Simulation summary

formula & case & functional & remark & summed Bader partial charge of the atoms supplied by the gas (transition state) [e] & Σq_Bader (gas-derived atoms, products adsorbed) [e] \\
\hline
single-silanol-terminated (101) surface of α-cristobalite SiO2 with a hydroxyl density of 4.9 nm⁻² & etch step (*O)3Si(NH2) + HCl(g) → (*O)2SiCl(NH2) + *OH (HCl breaking the Si-O back bond), periodic slab with a lateral area of 1.63 nm² & r2SCAN+rVV10 & charges from the smooth valence density & -0.05 & -0.07 \\